Simulation summary

Experimentally, MnTe (P63/mmc) has a cohesive energy of 585 kJ/mol (heats of formation). Experimentally, MnTe (hexagonal, P63/mmc) has a density of 6 g/cm³ (298 K). rock-salt MnTe (space group Fm-3m) was studied in r²SCAN+rVV10, where its ρ equals 6.21 g cm⁻³, its ΔE vs. competing phases equals 57 meV atom⁻¹ and its atomization energy per atom equals 3.48 eV atom⁻¹.
alpha-BaZn2As2 (space group Pnma, #62) was studied in r²SCAN+rVV10, where its ρ equals 6.09 g cm⁻³, its ΔE vs. competing phases equals -121 meV atom⁻¹ and its atomization energy per atom equals 3.19 eV atom⁻¹.